Computed values

monoclinic RbH2PO4 in P21/c was studied in HSE06@PBE, where its calculated band gap equals 6.89 eV.
LaNiIn2 in Cmmm (+2.25% [001]/[100] shear strain) was studied in DFT (LDA), where its calculated band gap equals 0.00 eV.
Within HSE06@PBE, MgZnSe2 in P3m1 (+0.75% uniaxial strain along [0001]) is found to have a calculated band gap of 2.64 eV.
Within r2SCAN0, NiSnO3 in R-3 is found to have a calculated band gap of 4.59 eV.
ordered Ba0.5Sr0.5ZrO3 in Pmm2 was studied in PBE0@PBE, where its calculated band gap equals 5.85 eV.
Within TPSS, MoWP2I2 in P-6m2 is found to have a calculated band gap of 0.00 eV.
In the lab, unstrained PtS2 (P-3m1) shows a band gap of 0.95 eV. Within PBE+D3(BJ), PtS2 in P-3m1 (under uniaxial strain of -1.6% in the [1-100] direction) (remark: doubtful: the gap is so narrow that the bands may be crossed or inverted) is found to have a calculated band gap of 0.05 eV.
Within r2SCAN0, ScY2InO6 in R3 is found to have a calculated band gap of 6.39 eV.
ScInAl2O6 in P-3m1 was studied in hybrid DFT (HSE06), where its calculated band gap equals 4.63 eV.
Within DFT (r2SCAN), a sheet of PbBrI is found to have a calculated band gap of 3.12 eV.
Within HSE03, YGa2N3 in P-3m1 is found to have a calculated band gap of 2.03 eV.
Within HSE06@PBE, In3GaSe3S in P3m1 is found to have a calculated band gap of 1.11 eV.
ordered Hg0.5Zn0.5Se in P3m1 (in the unit cell of HgZnS2) was studied in hybrid DFT (HSE06), where its calculated band gap equals 1.19 eV.
A sheet of SnS2 was studied in HSEsol, where its calculated band gap equals 2.38 eV.
In the lab, unstrained Y (α, P63/mmc) shows a band gap of 0 eV (a metal, no gap). Within DFT-PBE, hcp Y in P63/mmc (ε_biax = +1.2% in the (0001) plane) is found to have a calculated band gap of 0.00 eV.
ordered LiBr0.5Cl0.5 in Imma was studied in HSE06@PBE, where its calculated band gap equals 6.46 eV.